Calculated properties

Formula & Case & Method & Remark & Electron affinity [eV] \\
\hline
In1 Sb1 Se1 Te2 & free-standing 2D crystal & r²SCAN+D3(BJ)-ATM & doubtful & 5.1 \\